DFT results

| Compound | Space group | System | Functional | Remark | Result |
|---|---|---|---|---|---|
| cubic Ni3CaO4 | Pm-3n | - | PBEsol | - | electronic density of states near the Fermi level (within about 0.4 eV) 0.385 states/eV per atom |
| orthorhombic Al5Pd3Ru3Ge | Cmm2 | - | PBEsol | - | electronic density of states near the Fermi level (within about 0.4 eV) 0.258 states/eV per atom |
| orthorhombic NiCo3Ir | Imm2 | - | HSE06 | - | electronic density of states near the Fermi level (within about 0.4 eV) 0.410 states/eV per atom; largest atomic spin magnetic moment 2.154 μB |
| orthorhombic CoTiSi | Pnma | external pressure of 4 GPa | LDA | - | electronic density of states near the Fermi level (within about 0.4 eV) 0.754 states/eV per atom |
| orthorhombic MoReVNbB4 | Amm2 | (100) biaxial strain, ε = +1% | rMS-RPBEl | - | electronic density of states near the Fermi level (within about 0.4 eV) 0.436 states/eV per atom |
| tetragonal Ga8CoLa2 | P4/mmm | [100] axis strained uniaxially by +2% | MS2 | - | electronic density of states near the Fermi level (within about 0.4 eV) 0.409 states/eV per atom |
| trigonal Sn2WTaS8 | P3m1 | lattice parameters set to TaWV2S8 values | r2SCAN | - | electronic density of states near the Fermi level (within about 0.4 eV) 0.250 states/eV per atom |
| trigonal Re2Nb2S5Te3 | P3m1 | (0001) biaxial strain, ε = -1% | rev-vdW-DF2 | - | electronic density of states near the Fermi level (within about 0.4 eV) 0.703 states/eV per atom; E_strained − E_unstrained 1.535 meV per atom; half-trace of the in-plane stress tensor (compression negative) -1.377 GPa |
| Pd6PbSb | Cm | - | PBEsol | - | electronic density of states near the Fermi level (within about 0.4 eV) 0.439 states/eV per atom; energy relative to the P4/mmm ordering -0.595 meV per atom |
| orthorhombic PbPu | Cmmm | - | PBEsol+SOC | - | electronic density of states near the Fermi level (within about 0.4 eV) 2.335 states/eV per atom; largest atomic spin magnetic moment 5.154 μB; maximum absolute m_orb over all atomic sites 2.327 μB |
| monoclinic Sn3Pd8 | C2/m | uniaxial [100] strain of +4.5%, laterally clamped | WC | doubtful: the average over energy may be far from the value at the Fermi level itself, and can even change the other way | electronic density of states near the Fermi level (within about 0.4 eV) 0.476 states/eV per atom |
| IrAlO4 | I41md | - | MS-B86bl | - | electronic density of states near the Fermi level (within about 0.4 eV) 0.314 states/eV per atom |